[PET-OMat-S+D3(BJ) (machine-learned potential)] ordered Sn0.5Ge0.5Se2 (space group P1): Debye characteristic temperature from elastic data = 140.2 K
[r2SCAN meta-GGA] Ni5GeS2 (space group I4/mmm), free-standing 2D crystal, 1 layer thick (remark: doubtful: it includes the strain energy of another functional's geometry): E_form = -0.37 eV/atom
[DFT-LDA] ordered Sb2S1.5Te1.5 (space group P2/m), free-standing 2D crystal, 1 layer thick: ionization energy = 5.16 eV
[vdW-DF3-opt1] Hf2Pt9Sb (space group P4/mmm), point defect Zr_Hf, site fraction 1/4: electronic density of states near the Fermi level (within about 0.4 eV) = 0.410 states/eV per atom
[r2SCAN meta-GGA] K2CuNiF6 (space group I4/mmm) (remark: doubtful): calculated largest energy gap near the Fermi level = 1.070 eV, calculated ε(lowest unoccupied) − ε(highest occupied) = 0.733 eV
[MACE-MPA-0 (machine-learned potential)] MgPtPdAg (space group Pmmm), point defect Mg_Pt (q = 0), 32-atom cell, chemical potentials of the pure elements: formation enthalpy = -0.03 eV
[r2SCAN meta-GGA] Ca2MgCu4 (space group I4/mcm), Cd substituting for Mg, 1 in 4: unit-cell edge length a = 7.505 Å, lattice constant c = 10.14 Å, average nearest-neighbor distance at the 8-coordinate dopant site = 2.909 Å, change in average atomic volume = -0.356 %
[HSE06 hybrid DFT] Sr2NiF6 (space group P-3m1): Voigt–Reuss–Hill shear modulus = 36.59 GPa, isotropic Young's modulus in the Voigt–Reuss–Hill (VRH) scheme = 95.89 GPa, elastic modulus C11 = 130.6 GPa, elastic modulus C12 = 50.23 GPa, elastic modulus C13 = 65.84 GPa, elastic modulus C33 = 135.2 GPa
[r2SCAN+rVV10] HfNiCuIn (space group P-3m1), point defect Cu_Ni (q = 0), 32-atom cell, chemical potentials of the pure elements: formation enthalpy = 0.39 eV
[HSE06 hybrid DFT] Co3Si (space group Fm-3m), point defect Al_Si, site fraction 1/8: electronic density of states near the Fermi level (within about 0.4 eV) = 0.182 states/eV per atom, spin polarisation near the Fermi level = 33.42 %, net spin magnetic moment per cell = 35 μ_B, maximum local spin moment = 2.119 μ_B
[HSE06 hybrid DFT] CsBF4 (space group Pnma), (010) face, slab thickness = 8.7 Å: EA = 1.03 eV
[r2SCAN+SOC] Au6Ag5Ge (space group Immm), (001) surface, 12.2 Å film (remark: doubtful: the k-mesh, or the interpolation on it, may be too coarse): E_vac − EF = 4.65 eV